According to r2SCAN, Tl₂Mn₃Se₄ [P4₂/mcm] has a mass density of 6.24 g/cc, an energy above the convex hull of competing phases of 9 meV per atom and a cohesive energy of 3.45 eV per atom.

At the r2SCAN level, MgNiIn₂ [Cmcm] shows a mass density of 6.78 g/cc, an energy above the convex hull of competing phases of 11 meV per atom, a cohesive energy of 2.97 eV per atom and a D(E_F) of 0.34 per eV per atom.

According to r2SCAN, BaSr₂As₂ [P-3m1] has a mass density of 4.21 g/cc, an energy above the convex hull of competing phases of -8 meV per atom and a cohesive energy of 3.63 eV per atom.

At the r2SCAN+U level, Cs2CrF4 [Immm] shows a mass density of 4.72 g/cc.